[DFT (r2SCAN)] RbBiO2 (C2/c, #15): self-trapped hole (STH) binding energy = 0.26 eV, ε_STH − ε_VBM = 0.72 eV
[DFT (r2SCAN)] Fr2Si4O9 (P63/m, #176): self-trapped hole (STH) binding energy = 0.58 eV, ε_STH − ε_VBM = 1.93 eV
[DFT (r2SCAN)] Na6Ca4(O2)(SO4)6 (P1): self-trapped hole (STH) binding energy = 1.71 eV, ε_STH − ε_VBM = 3.38 eV
[DFT (r2SCAN)] YAP (yttrium orthoaluminate): self-trapped hole (STH) binding energy = 0.49 eV, ε_STH − ε_VBM = 1.52 eV